TaNbV2O10 (Pm, no. 6), +1% biaxial strain in the (100) plane, other dimensions held by DFT-PBE -> hole mass (harmonic mean over directions) 3.908 m_e, energy relative to the unstrained cell 0.493 meV/atom, mean in-plane stress, positive in tension 0.882 GPa